* O_i point defect near the interface of a-HfO$_2$ on a-Al$_2$O$_3$, at a depth of 1.9 Å in amorphous Al$_2$O$_3$ from interface 1, first shell of 1 Al + 2 Hf for defect charge +2 and 2 Al + 1 Hf for -2: HSE06 (remark: one site in one model; the defect moves or rebonds away from this site; its depth differs with its charge) total spin magnetisation in charge state +2 0.00 Bohr magnetons, nearest-neighbour distance of the O atom (O–Al), q = +2 1.807 angstrom, partial charge of the oxygen atom from intrinsic atomic orbitals, charge state +2 -0.81 e
* regular As-As bond with an added H atom near the Al$_2$O$_3$/As-terminated GaAs(001) interface, 1.0 Å below the upper Al$_2$O$_3$/As-terminated GaAs(001) interface (interface 1), in the GaAs: HSE06 (remark: one site in one model) total spin magnetisation in charge state +1 0.00 Bohr magnetons, nearest-neighbour distance of the H atom (H–As), q = +1 1.519 angstrom, partial charge of the hydrogen atom from intrinsic atomic orbitals, charge state +1 0.01 e
* defect-free freestanding graphene with one C atom on it, TS geometry for crossing the membrane: r2SCAN+rVV10 (remark: bonds of the sheet break open; changing places with one of the sheet's atoms may be far easier; changing places with one of the sheet's atoms is probably far easier) total magnetization 0.00 Bohr magnetons
* an O vacancy with 2 N in place of 2 O beside it near the interface of amorphous HfO2 on amorphous In2O3, 0.0 Å into the amorphous HfO2 from interface 1: HSE06 (remark: one site in one model; involves a charge at which two N have bonded as N2 or its anion; its depth differs with its charge) total spin magnetisation in charge state +5 1 Bohr magnetons, peak single-atom spin from Hirshfeld population analysis, on N, in the +5 charge state 0.39 Bohr magnetons
* V_O near the Si$_2$N$_2$O/Si(001) interface, z = 4.0 Å into a-Si$_2$N$_2$O (z = 0 at interface 1), bonding neighbors: 2 Si: HSE06 (remark: one site in one model) total spin magnetisation in charge state +1 1 Bohr magnetons, closest Si–Si distance across the vacancy at charge +1 4.16 angstrom, peak single-atom spin from Hirshfeld population analysis, on Si, in the +1 charge state 0.59 Bohr magnetons
* B_i point defect near the interface of a-Al$_2$O$_3$ on a-InGaZn$_4$O$_7$, host a-InGaZn$_4$O$_7$, depth from interface 1: 1.2 Å, bonded neighbors: 3 O at q = +3, 3 O at q = +1: HSE06 (remark: one site in one model; its depth differs with its charge) total spin magnetisation in charge state +2 1 Bohr magnetons, nearest-neighbour distance of the B atom (B–O), q = +2 1.332 angstrom, partial charge of the boron atom from intrinsic atomic orbitals, charge state +2 0.33 e, peak single-atom spin from Hirshfeld population analysis, on B, in the +2 charge state 0.52 Bohr magnetons
* isolated HCl molecule on an unsupported 1H-MoS$_2$ monolayer containing a one-ring hole (three Mo columns and three S columns removed), chemisorbed, molecule dissociated: RPBE-D3(0) on r2SCAN+rVV10 geometries (remark: one such state, which may not be the lowest) total magnetization 2 Bohr magnetons
* an O vacancy with added F near the interface of SiO2 on Si0.75Ge0.25(110) strained to Si, 0.3 Å into the amorphous SiO2 from interface 1: HSE06 (remark: one site in one model) total spin magnetisation in charge state -1 0.00 Bohr magnetons, nearest-neighbour distance of the F atom (F–Si), q = -1 1.667 angstrom, partial charge of the fluorine atom from intrinsic atomic orbitals, charge state -1 -0.59 e
* O vacancy near the interface of HfO2/SiO2 on Si(001) (model 2), within amorphous SiO$_2$, 1.6 Å from interface 3 (second SiO$_2$/HfO$_2$ boundary), site bound to 1 Hf + 2 Si: HSE06 (remark: one site in one model) total spin magnetisation in charge state 0 0.00 Bohr magnetons, closest Si–Si distance across the vacancy at charge 0 2.37 angstrom
* Ga_Si near the a-SiO$_2$/a-InGaZnO$_4$ interface, z = 5.7 Å into a-SiO$_2$ (z = 0 at interface 2), bonding neighbors: 4 O: HSE06 (remark: one site in one model) total spin magnetisation in charge state -1 0.00 Bohr magnetons, nearest-neighbour distance of the Ga atom (Ga–O), q = -1 1.784 angstrom, partial charge of the gallium atom from intrinsic atomic orbitals, charge state -1 1.21 e
* interstitial oxygen close to the interface of a-HfO$_2$ on 1L WSe$_2$, 0.2 Å into the monolayer WSe2 from interface 1, bonded to 1 Hf + 1 Se at charge 0, bonded to 3 Hf at charge -2: HSE06+D3(BJ) (remark: one site in one model; the defect moves or rebonds away from this site; its depth differs with its charge) total spin magnetisation in charge state -2 0.00 Bohr magnetons, nearest-neighbour distance of the O atom (O–Hf), q = -2 2.056 angstrom, partial charge of the oxygen atom from intrinsic atomic orbitals, charge state -2 -0.83 e
* an O vacancy with added H near the interface of amorphous Al2O3 on amorphous SiO2, 0.5 Å into the amorphous Al2O3 from interface 2: HSE06 (remark: one site in one model) total spin magnetisation in charge state -1 0.00 Bohr magnetons, nearest-neighbour distance of the H atom (H–Al), q = -1 1.638 angstrom, partial charge of the hydrogen atom from intrinsic atomic orbitals, charge state -1 -0.27 e
* Ti-on-W substitutional defect in suspended monolayer 2H-WSe$_2$ subjected to 2% equibiaxial tension: HSE06 (remark: the spin is unsure; such sites, shapes and spins missed their lab check) total spin magnetization for charge state +1 3 Bohr magnetons, total spin magnetization for charge state 0 2 Bohr magnetons
* C_O with added H near the a-HfO$_2$/a-InGaZnO$_4$ interface, 6.7 Å into the a-InGaZnO$_4$ from interface 1: HSE06 (remark: one site in one model; the passivant doesn't stay bonded at the defect; its depth differs with its charge) total spin magnetisation in charge state +4 1 Bohr magnetons, peak single-atom spin from Hirshfeld population analysis, on Ga, in the +4 charge state 0.39 Bohr magnetons
* an N vacancy with added H near the interface of Al2SiO5 on GaN(0001), 1.5 Å into the GaN from interface 1, the Ga face, (0001), of GaN against Al2SiO5: HSE06 (remark: one site in one model; the passivant doesn't stay bonded at the defect; its depth differs with its charge) total spin magnetisation in charge state +3 1 Bohr magnetons, nearest-neighbour distance of the H atom (H–O), q = +3 1.081 angstrom, partial charge of the hydrogen atom from intrinsic atomic orbitals, charge state +3 0.38 e, peak single-atom spin from Hirshfeld population analysis, on Ga, in the +3 charge state 0.43 Bohr magnetons
* single Cl atom on free-standing monolayer h-BN with a four-atom hole (one N and its three neighbours) whose 6 edge atoms are each terminated by one H, where the atom lands: rev-vdW-DF2 on r2SCAN+rVV10 geometries total magnetization 1 Bohr magnetons
* Sn_Si near the SiO$_2$/Si$_3$N$_4$ interface, d = 1.2 Å from interface 2 into a-SiO$_2$, first shell 1 N / 3 O: HSE06 (remark: one site in one model) total spin magnetisation in charge state -1 1 Bohr magnetons, nearest-neighbour distance of the Sn atom (Sn–O), q = -1 2.000 angstrom, partial charge of the tin atom from intrinsic atomic orbitals, charge state -1 1.32 e, peak single-atom spin from Hirshfeld population analysis, on Sn, in the -1 charge state 0.52 Bohr magnetons
* regular C-C bond with added NH near the interface of SiO2 on the polar faces of 4H-SiC (model 4), 1.1 Å into the 4H-SiC from its (0001) silicon-face interface with SiO$_2$ (interface 1): HSE06 (remark: one site in one model; the defect moves or rebonds away from this site; its depth differs with its charge) total spin magnetisation in charge state +1 1 Bohr magnetons, peak single-atom spin from Hirshfeld population analysis, on C, in the +1 charge state 0.57 Bohr magnetons
* O vacancy with added N near the amorphous ZrO$_2$/amorphous SiO$_2$ interface, 1.2 Å into the a-ZrO$_2$ from interface 1: HSE06 (remark: one site in one model) total spin magnetisation in charge state 0 1 Bohr magnetons, nearest-neighbour distance of the N atom (N–Zr), q = 0 2.151 angstrom, partial charge of the nitrogen atom from intrinsic atomic orbitals, charge state 0 -0.70 e, peak single-atom spin from Hirshfeld population analysis, on N, in the 0 charge state 0.75 Bohr magnetons
* H interstitial near the interface of pseudomorphic In$_{0.5}$Ga$_{0.5}$P with GaAs(001), 4.2 Å deep in GaAs (interface 1), coordination 1 As + 1 Ga in charge state +1, 1 Ga in charge state -1: HSE06 (remark: one site in one model) total spin magnetisation in charge state 0 1 Bohr magnetons, nearest-neighbour distance of the H atom (H–Ga), q = 0 1.675 angstrom, partial charge of the hydrogen atom from intrinsic atomic orbitals, charge state 0 -0.07 e, peak single-atom spin from Hirshfeld population analysis, on As, in the 0 charge state 0.33 Bohr magnetons
* an O vacancy with added N near the interface of amorphous Al2O3 on ZnO(11-20), 0.5 Å into the ZnO from interface 1: HSE06 (remark: one site in one model) total spin magnetisation in charge state +3 2 Bohr magnetons, nearest-neighbour distance of the N atom (N–O), q = +3 1.231 angstrom, partial charge of the nitrogen atom from intrinsic atomic orbitals, charge state +3 -0.42 e, peak single-atom spin from Hirshfeld population analysis, on N, in the +3 charge state 0.96 Bohr magnetons
* N_O near the a-HfO$_2$/a-InGa$_3$Zn$_2$O$_8$ interface, z = 1.1 Å into a-HfO$_2$ (z = 0 at interface 1), bonding neighbors: 3 Hf: HSE06 (remark: one site in one model) total spin magnetisation in charge state -1 0.00 Bohr magnetons, nearest-neighbour distance of the N atom (N–Hf), q = -1 2.011 angstrom, partial charge of the nitrogen atom from intrinsic atomic orbitals, charge state -1 -0.92 e
* an As vacancy near the interface of Al2O3 on cation-terminated In0.5Ga0.5As(001), 2.0 Å into the In0.5Ga0.5As from interface 1, the upper cation-terminated (001) face of In0.5Ga0.5As against Al2O3, at a site bonded to 2 Ga + 2 In: HSE06 (remark: one site in one model) total spin magnetisation in charge state +1 0.00 Bohr magnetons, shortest Ga-In distance across the vacancy in charge state +1 2.85 angstrom
* H_i in the interfacial region of Al$_2$O$_3$ on Ge(001), 4.6 Å into the amorphous Al2O3 from interface 1, the upper (001) face of Ge against Al2O3, bonded to 1 O at charge +1, bonded to 2 Al at charge -1: HSE06 (remark: one site in one model) total spin magnetisation in charge state -1 0.00 Bohr magnetons, nearest-neighbour distance of the H atom (H–Al), q = -1 1.663 angstrom, partial charge of the hydrogen atom from intrinsic atomic orbitals, charge state -1 -0.27 e
* C on O's site with added H near the interface of amorphous Al2O3 on β-Ga2O3(-201), 0.8 Å into the β-Ga2O3 from interface 1: HSE06 (remark: one site in one model; the passivant doesn't stay bonded at the defect) total spin magnetisation in charge state +5 0.00 Bohr magnetons
* an N vacancy with added H near the interface of Si3N4 on the polar faces of GaN, 3.4 Å into the amorphous Si3N4 from interface 1, the Ga face, (0001), of GaN against Si3N4: HSE06 (remark: one site in one model; the passivant doesn't stay bonded at the defect; its depth differs with its charge) total spin magnetisation in charge state +2 0.00 Bohr magnetons, nearest-neighbour distance of the H atom (H–N), q = +2 1.021 angstrom, partial charge of the hydrogen atom from intrinsic atomic orbitals, charge state +2 0.32 e
* an N dangling bond (backed by two Ga and one Al) with Se in place of the N near the interface of SiO2 on the polar faces of Al0.25Ga0.75N, 1.1 Å into the Al0.25Ga0.75N from interface 2, the N face, (000-1), of Al0.25Ga0.75N against SiO2: HSE06 (remark: one site in one model) total spin magnetisation in charge state 0 0.00 Bohr magnetons, nearest-neighbour distance of the Se atom (Se–Ga), q = 0 2.321 angstrom, partial charge of the selenium atom from intrinsic atomic orbitals, charge state 0 -0.04 e
* one Br atom on a suspended h-BN monolayer with an SW defect, deposited from above, landing site, relaxed defect's faces inequivalent (one called upper): rev-vdW-DF2 on r2SCAN+rVV10 geometries (remark: bonds of the sheet break open; new bonds form within the sheet; the atom heals the defect) total magnetization 1 Bohr magnetons
* regular Si-Si bond with added OH near the interface of Si4O5N2 on Si(001), d$_{int}$ = 1.0 Å (in Si, from interface #1): HSE06 (remark: one site in one model; its rebonding leaves an atom further out short of a bond; the defect moves or rebonds away from this site) total spin magnetisation in charge state 0 1 Bohr magnetons, peak single-atom spin from Hirshfeld population analysis, on Si, in the 0 charge state 0.46 Bohr magnetons
* N_O with added H near the a-Al$_2$O$_3$/a-InGaZnO$_4$ interface, 2.7 Å into the a-InGaZnO$_4$ from interface 2: HSE06 (remark: one site in one model; the passivant doesn't stay bonded at the defect) total spin magnetisation in charge state +6 0.00 Bohr magnetons
* CH on S's site in free-standing monolayer GaS: HSE06 (remark: such sites, shapes and spins missed their lab check) total spin magnetization for charge state +1 0.0 Bohr magnetons, total spin magnetization for charge state 0 1 Bohr magnetons, total spin magnetization for charge state -1 0.0 Bohr magnetons
* a Ge vacancy near the interface of pseudomorphic Si on Si0.75Ge0.25(001), 7.5 Å into the Si0.75Ge0.25 from interface 1, at a site bonded to 2 Ge + 2 Si: HSE06 (remark: one site in one model) total spin magnetisation in charge state -1 1 Bohr magnetons, closest Ge–Ge distance across the vacancy at charge -1 3.38 angstrom, peak single-atom spin from Hirshfeld population analysis, on Ge, in the -1 charge state 0.25 Bohr magnetons